First-principles data

At the LDA level, HfAu2 [P6/mmm] (fixed HfCu2 cell) shows a density of states within about 0.2 eV of the Fermi level of 0.439 states/eV per atom and a mean Fermi velocity of 6.301 10⁵ m/s.
At the PBEsol level, TiAl [P-6m2] shows a density of states within about 0.2 eV of the Fermi level of 1.268 states/eV per atom and a mean Fermi velocity of 2.921 10⁵ m/s.
According to PBEsol, Ta3TiC2 [Pm] has a density of states within about 0.2 eV of the Fermi level of 0.651 states/eV per atom, a Drude plasma energy (mean over directions) of 3.718 eV and a resistivity times mean free path, ρλ (mean over directions) of 12.47 10⁻¹⁶ Ω m².
According to PBEsol, VCo3Zn2 [P4/mmm] has a density of states within about 0.2 eV of the Fermi level of 0.639 states/eV per atom, a shear modulus (Hill average) of 84.44 GPa, a Young's modulus (Hill average) of 222.7 GPa, an elastic constant C11 of 277.0 GPa, an elastic constant C12 of 195.2 GPa and an elastic constant C13 of 158.0 GPa.
According to LDA, HfV2C [Cmmm] (fixed HfTi2C cell) has a density of states within about 0.2 eV of the Fermi level of 1.120 states/eV per atom, a mean Fermi velocity of 1.904 10⁵ m/s and a largest spin moment on one atom of 0.000 μB.
At the HSE06 level, WP4 [C2/m] shows a density of states within about 0.2 eV of the Fermi level of 0.229 states/eV per atom.
According to PBEsol, CaMg2La [Fm-3m] has a density of states within about 0.2 eV of the Fermi level of 0.994 states/eV per atom, a mean Fermi velocity of 3.300 10⁵ m/s, a Drude plasma energy (mean over directions) of 3.596 eV and a resistivity times mean free path, ρλ (mean over directions) of 14.12 10⁻¹⁶ Ω m².
At the r2SCAN level, Zr2AlC [P6_3/mmc] (fixed Nb2AlC cell) shows a density of states within about 0.2 eV of the Fermi level of 0.450 states/eV per atom.
According to r2SCAN, Zr2MoTiSi4 [Pm] has a density of states within about 0.2 eV of the Fermi level of 0.495 states/eV per atom.
According to PBEsol, Ta5Fe [P4/mmm] has a density of states within about 0.2 eV of the Fermi level of 0.821 states/eV per atom, a spin polarisation near the Fermi level of 5.33 %, a shear modulus (Hill average) of 69.57 GPa, a Young's modulus (Hill average) of 188.5 GPa, an elastic constant C11 of 304.9 GPa and an elastic constant C12 of 185.4 GPa.
According to r2SCAN, CaYSbS [R3m] has a density of states within about 0.2 eV of the Fermi level of 0.044 states/eV per atom.
At the LDA (VWN) level, Y2CoPdC [P4/mmm] shows a density of states within about 0.2 eV of the Fermi level of 0.480 states/eV per atom.
At the r²SCAN+SOC level, Nb4N5 [I4/m] (under uniaxial strain of +0.75% in the [100] direction) shows a density of states within about 0.2 eV of the Fermi level of 0.209 states/eV per atom.
According to r2SCAN, AuIn5 [P4/mmm] has a density of states within about 0.2 eV of the Fermi level of 0.393 states/eV per atom.
According to SG4, W5Ti3 [Pm] has a density of states within about 0.2 eV of the Fermi level of 0.996 states/eV per atom.
According to HSE06, RuB [P-6m2] (-1% isotropic strain within the (10-10) plane) has a density of states within about 0.2 eV of the Fermi level of 0.200 states/eV per atom, a mean Fermi velocity of 8.870 10⁵ m/s, an energy relative to the unstrained cell of 4.803 meV/atom and a mean in-plane stress, positive in tension of -7.859 GPa.
At the HISS+SOC level, ScPtAl [P-62m] shows a density of states within about 0.2 eV of the Fermi level of 0.483 states/eV per atom.
According to PBEsol, CaV2Ga4 [I4/mmm] has a density of states within about 0.2 eV of the Fermi level of 0.708 states/eV per atom, a shear modulus (Hill average) of 76.53 GPa, a Young's modulus (Hill average) of 186.9 GPa, an elastic constant C11 of 186.8 GPa, an elastic constant C12 of 87.26 GPa and an elastic constant C13 of 62.74 GPa.
According to BEEF-vdW, Ni2AuAg [Fm-3m] (fixed Ni2AuSn cell) has a density of states within about 0.2 eV of the Fermi level of 1.572 states/eV per atom, a mean Fermi velocity of 1.688 10⁵ m/s, a spin polarisation near the Fermi level of -64.10 % and a largest spin moment on one atom of 0.264 μB.
According to HSE06, La2NiZnSi2 [Pmm2] (fixed Y2NiZnSi2 cell) has a density of states within about 0.2 eV of the Fermi level of 0.447 states/eV per atom.
At the optB88-vdW level, W4CuAl5 [P4/mmm] shows a density of states within about 0.2 eV of the Fermi level of 0.601 states/eV per atom.
According to HSE06, Ti2NiAu [P4mm] has a density of states within about 0.2 eV of the Fermi level of 0.485 states/eV per atom and a mean Fermi velocity of 4.127 10⁵ m/s.
According to PBEsol, Cu3SbSe4 [P-43m] has a density of states within about 0.2 eV of the Fermi level of 0.366 states/eV per atom.
At the LDA level, La2NiZn [R3m] shows a density of states within about 0.2 eV of the Fermi level of 1.075 states/eV per atom and a mean Fermi velocity of 2.860 10⁵ m/s.
According to r²SCAN+SOC, W2Nb5 [R-3m] (on the lattice of Ta2Nb5) has a density of states within about 0.2 eV of the Fermi level of 1.138 states/eV per atom.
At the PBEsol level, Sc2Al [I4/mmm] shows a density of states within about 0.2 eV of the Fermi level of 0.960 states/eV per atom, a mean Fermi velocity of 2.541 10⁵ m/s, a Drude plasma energy (mean over directions) of 3.150 eV, a Drude plasma energy (in the basal plane) of 3.398 eV, a Drude plasma energy (along c) of 2.584 eV and a resistivity times mean free path, ρλ (mean over directions) of 15.62 10⁻¹⁶ Ω m².
At the PBEsol+U level, GdTeSe2O [P4/nmm] shows a density of states within about 0.2 eV of the Fermi level of 0.139 states/eV per atom, a spin polarisation near the Fermi level of 0.16 % and a largest spin moment on one atom of 6.854 μB.
According to r²SCAN+rVV10, Ni2PtAl3 [Cmmm] has a density of states within about 0.2 eV of the Fermi level of 0.379 states/eV per atom.
According to LDA, PdAg5 [Cmmm] has a density of states within about 0.2 eV of the Fermi level of 0.272 states/eV per atom.
According to PBEsol, MnGaO3 [P6_3/mmc] (fixed NiGaO3 cell) has a density of states within about 0.2 eV of the Fermi level of 0.267 states/eV per atom, a spin polarisation near the Fermi level of 100 % and a largest spin moment on one atom of 3.529 μB.
At the TM level, BaMgAgBi [F-43m] shows a density of states within about 0.2 eV of the Fermi level of 0.215 states/eV per atom and a mean Fermi velocity of 5.204 10⁵ m/s.
At the PBEsol level, AgAuIn4 [P4/mmm] shows a density of states within about 0.2 eV of the Fermi level of 0.372 states/eV per atom, a Drude plasma energy (mean over directions) of 7.460 eV, a Drude plasma energy (in the basal plane) of 7.499 eV, a Drude plasma energy (along c) of 7.380 eV, a resistivity times mean free path, ρλ (mean over directions) of 10.96 10⁻¹⁶ Ω m² and a resistivity times mean free path, ρλ (in the basal plane) of 10.83 10⁻¹⁶ Ω m².